First-principles data

β-Si3N4(0001) with surface group densities of 6.0 nm⁻² (OH) and 6.0 nm⁻² (NH), bis(2,4-dimethylpentadienyl)ruthenium adsorbed, 1.50 nm² cell, gas at 10 Pa by transition-state theory on HSE06-D3(BJ)//r2SCAN+rVV10 (remark: not checked against measurements; the slab has a lower form) -> log10(equilibrium coverage) of the molecularly adsorbed species at 250 °C, as a fraction of sites and with reactions neglected -5.6
Ru(0001) (clean surface), (1-ethyl-1,4-cyclohexadiene)(ethylbenzene)ruthenium adsorbed on a full inhibitor layer of butylphosphonic acid (bound by BuPO3H2 → PC4H10O3* + ½ H2; 5.7 per nm²), 1.57 nm² cell, gas at 10 Pa by transition-state theory on r2SCAN+rVV10 (remark: not checked against measurements; crowded by its periodic images; the reference layer relaxed to a lower form; with estimated vibrations) -> log10(equilibrium coverage) of the molecularly adsorbed species at 250 °C, as a fraction of sites and with reactions neglected -8.9